Computed values

## Hf2O2SeS (P21)
DFT-r2SCAN results
elastic shear modulus: 62 GPa
E-modulus: 163 GPa

## V5B12 (C2/m)
DFT-r2SCAN results
elastic shear modulus: 254 GPa
E-modulus: 588 GPa